Simulation summary

Crystal; Symmetry; Case; Functional; Remark; Result
LuTaN2O; Pmc21; neutral N vacancy (site 2 of 3), 40-atom cell, from the pure elements; DFT (r2SCAN); -; ΔE_f 3.77 eV
triclinic TiHf₂SSe₅; P1; -; HSE06+D3; -; computed E_gap 0.75 eV
cubic PtRhGe; F4̄3m; (110) surface, 4.1 Å film; DFT (r2SCAN); -; surface energy γ 1.79 J/m²
orthorhombic AuScO₃; Cmmm; Zn_Au center (site 2 of 2), 1 in 6; DFT (r2SCAN); -; "net magnetic moment of the simulation cell (spin only) 1 μB; maximum site-projected spin moment 0.183 μB"
NiIn6Bi2; P-62m; -; r2SCAN+rVV10; -; computed E_gap 0.00 eV
orthorhombic AlIn₂BP₄; Amm2; Zn_Al center, 1 in 4; r2SCAN+SOC; -; substitution energy 1.30 eV
tetragonal Al₃V₄; I4/mmm; (100) surface, 4.7 Å film; SevenNet-l3i5 (machine-learned potential); -; surface energy γ 2.07 J/m²
K2Hg2SO3Cl4; P21/m; neutral S-on-Hg antisite (next to 2 Cl), 24-atom cell, from the pure elements; DFT (PBEsol); -; ΔE_f 2.63 eV
monoclinic GaAgRbF₆; C2; -; DFT (PBEsol); -; bulk modulus B 29 GPa
monoclinic Co₂NbTe₃; P2₁/m; 2D sheet, 1 layer; r2SCAN+rVV10; -; "mean density of states in a window of roughly ±0.2 eV centred on E_F 0.375 states/eV per atom; maximum site-projected spin moment 1.656 μB"
orthorhombic Al₃Ni₅; Cmmm; As_Al center (next to 4 Al and 8 Ni), 1 in 12; PET-OMat-S (machine-learned potential); -; substitution energy 1.07 eV
tetragonal SnRh₂Cr; I4/mmm; Bi_Sn center, 1 in 8; LDA+SOC; -; "mean density of states in a window of roughly ±0.4 eV centred on E_F 0.618 states/eV per atom; net magnetic moment of the simulation cell (spin only) 0.162 μB; maximum site-projected spin moment 2.604 μB; largest single-atom μ_orb (magnitude) 0.004 μB"
trigonal V₂Nb₂CN₃; P3m1; (112̄0) surface, 5.8 Å film; hybrid DFT (HSE06); doubtful: the cells may be in different spin or electronic states, so their differences needn't come from the stated change; vacuum work function 3.60 eV
palmierite-type strontium orthovanadate; -; -; DFT (PBEsol); -; formation energy from the elements -2.95 eV/atom
CaMgGe; Pnma; (100) surface, 11.1 Å film; HSE03+SOC; -; electron affinity χ 1.83 eV
monoclinic TiZr₂GeO₈; C2/m; neutral V_Zr center, 36-atom cell; TASK; -; "net magnetic moment of the simulation cell (spin only) 4 μB; maximum site-projected spin moment 0.626 μB"
orthorhombic Al₂BAs₃; Imm2; (010) surface, 11.4 Å film; DFT (r2SCAN); -; electron affinity χ 3.98 eV
Ni₃IrSe₈; -; neutral V_Se center (next to 3 Ni) in a sheet, 36-atom cell; MS-B86bl; doubtful; vacuum work function 5.18 eV
Hf4Bi2SbP; P-3m1; Ag substituting for Sb, 1 in 4; DFT (PBEsol); doubtful; substitution energy 1.85 eV
orthorhombic Hg₂Ba; Imma; (110) surface, 10.8 Å film; hybrid DFT (HSE06); -; computed E_gap 0.00 eV
delafossite CuInO2; R-3m; Ca substituting for In, 1 in 7; r2SCAN+rVV10; -; substitution energy -2.43 eV
triclinic Pb₆SSe₂Te₃; P1; Sb_Te center (site 2 of 3), 1 in 6; DFT (r2SCAN); doubtful: it includes the strain energy of another functional's geometry; substitution energy 1.46 eV
face-centered cubic gold; -; Li_Au center, 1 in 27; hybrid DFT (HSE06); doubtful; mean density of states in a window of roughly ±0.4 eV centred on E_F 0.246 states/eV per atom
tetragonal GaGe₂Sb; I4̄2d; neutral Sb_Ga center, 32-atom cell, from the pure elements; DFT (r2SCAN); doubtful; ΔE_f 1.72 eV